Calculations on SnP (space group I4mm) (averaged over orientations, single crystal with fully diffuse surfaces) with r2SCAN with spin–orbit coupling + a Boltzmann size-effect model (remark: not checked against measurements; its bulk resistivity comes from a calculation that missed its lab check) yield a resistivity at 295 K for a film thickness of 5 nm of 55.0 uOhm cm, a resistivity at 295 K for a film thickness of 10 nm of 38.7 uOhm cm, a resistivity at 295 K for a film thickness of 20 nm of 29.9 uOhm cm and a resistivity at 295 K for a film thickness of 50 nm of 24.4 uOhm cm.

Calculations on interstitial O paired with Al substituting for Mo in cubic Mo (space group Im-3m, No. 229) (108-site cell, 1.77 Å separation, no common host neighbours, O with 5 Mo neighbours) with PBEsol on rescaled r2SCAN geometries (remark: not checked against measurements; the interaction reaches far, so further shells and periodic images may matter) yield a binding energy (positive for attraction) of 1.015 eV.

With r2SCAN, we obtain for the midpoint of the 1/6[11-2](111) slip path in a random fcc Au0.75Pd0.25 alloy (local composition same as the bulk alloy (unsegregated)) (remark: rough) a rigid-body expansion along the fault-plane normal of 0.09 Å.

Calculations on interstitial Mo (Mo_i) diffusion in tetragonal TiTaN2 (space group I4_1/amd, No. 141) (chemically ordered alloy) with optB86b-vdW on r2SCAN geometries (remark: not checked against measurements) yield an energy barrier for migration parallel to [100] of 1.06 eV, a migration barrier in all three dimensions of 1.06 eV and a formation energy of the highest transition state for Mo migration, referenced to bulk Mo of 9.64 eV.

With HSE06 on r2SCAN+rVV10 geometries, we obtain for o-ZrO2 (Pca2₁, polar) ((111)-oriented film, +3% biaxial strain) (remark: not checked against measurements) a theoretical energy band gap of 5.49 eV.

Calculations on a supported W_5 cluster on NH2- and NH-covered β-Si3N4(10-10) (4.5 and 4.5 per nm², respectively) (lowest-energy structure found, unreacted with the surface) with r2SCAN+rVV10 (remark: this method missed its lab check; rests on an intact structure that is metastable against reacting with the surface) yield an energy per atom relative to the bulk metal of 3.50 eV, a cohesive energy per atom of the adsorbed cluster, including its bonding to the surface, vs. free atoms (positive = bound) of 4.85 eV and a fragmentation energy, N → 3 + 2 atoms, both fragments adsorbed of 6.67 eV.

With scalar-relativistic r2SCAN, we obtain for a free pair of neutral tin atoms (lowest electronic state found, relative to the separated-atom limit) (remark: not checked against measurements) an energy relative to the separated atoms at R = 0.8 Å of 708.5 eV, an energy relative to the separated atoms at R = 0.9 Å of 452.7 eV, an energy relative to the separated atoms at R = 1 Å of 287.8 eV, an energy relative to the separated atoms at R = 1.1 Å of 182.3 eV, an energy relative to the separated atoms at R = 1.2 Å of 115.9 eV and an energy relative to the separated atoms at R = 1.3 Å of 74.34 eV.

Calculations on H loss from adsorbed Mo(NH2)(PF3) to give Mo(NH)(PF3)* and H* on β-Mo2N(001) with Mo/N termination with r2SCAN+rVV10//rev-vdW-DF2 (remark: this method puts whole depositions too far uphill) yield a ΔE_r (each adsorbed species calculated separately) of -0.13 eV.

Calculations on NHNH on Ru(0001) with rev-vdW-DF2 (remark: this method missed its lab check) yield a binding energy to the surface (negative if bound) of -2.61 eV and a ΔE_f [NH3(g)/H2(g) reference] of 0.63 eV.

Calculations on MgCp2 adsorbed on α-cristobalite SiO2(101) with 2.4 OSiMe3 and 2.4 OH per nm² (coverage 0.61 × 10¹⁴ cm⁻², molecular state) with r2SCAN+rVV10 (remark: one of several forms of this termination) yield a total Bader charge summed over the adsorbate atoms, net of nuclear charge of 0.00 e and a vacuum energy level shift on adsorption of 0.03 eV.

Calculations on the reaction SiH2Cl2(g) → SiHCl2* + H* (dissociative adsorption) at the two atoms of one dimer (bare Si and bare Si) on clean Si(001)-2×1 with a single C atom at the nearest non-bonded equivalent surface site (in-plane supercell area 2.36 nm²) with r2SCAN+rVV10 yield a R(Si-Si) in the transition-state geometry, new bond of 2.91 Å, a TS distance between the H and Si atoms that become bonded of 1.67 Å, a R(Si-H) in the transition-state geometry, bond broken of 1.61 Å and a lower bound on the TS imaginary frequency of 74 cm-1.

With transition-state theory on r2SCAN+rVV10, we obtain for tricarbonyl(trimethylenemethane)ruthenium adsorbed on a full inhibitor layer of acetic acid (bound by AcOH + OH* → C2H3O2* + H2O; 5.4 per nm²) on amorphous Al2O3 with 7.2 OH per nm² (1.11 nm² cell, gas at 10 Pa) (remark: not checked against measurements; one patch of a glass that a learned potential made; the reference layer relaxed to a lower form; the slab has a lower form; with estimated vibrations) a base-10 logarithm of the equilibrium fractional coverage of the intact adsorbate at 250 °C, without reactions of -9.2.